## unsupported 4-cation-layer slab model of the rutile (P42/mnm) TiO2 (110) surface, 2×1 in-plane cell, uptake of 4 H2O per face per 38 Å²
LDA on r2SCAN+rVV10 geometries results
remark: not checked against measurements; some molecules are loosely bound and turn easily; sensitive to the arrangement of H
abs. face-to-face vacuum-level offset: 0.01 eV